Computed values

* uncovered TiN(100) compared with amorphous SiO2 having an OH density of 4.1 nm⁻², initial uptake of MoOCl4 after the inhibitor pyridine (100 Pa; a full layer wherever it stays), precursor partial pressure 10 Pa: transition-state theory on r²SCAN+rVV10 (no better than guessing on published processes) (remark: this method missed its lab check on sticking probabilities; first steps on ideal surfaces, not a film's selectivity; one patch of a glass that a learned potential made; the limits are for a further step that takes 1 s or no time; the slab has a lower form; this approach missed its lab check on selectivity; uptake on TiN(100) may be too high) lower-bound estimate of the decadic logarithm of the uptake-rate ratio of TiN(100) to SiO2 at 550 °C -0.9, upper limit of log10 of the uptake rate on TiN(100) over that on SiO2 at 550 °C 2.3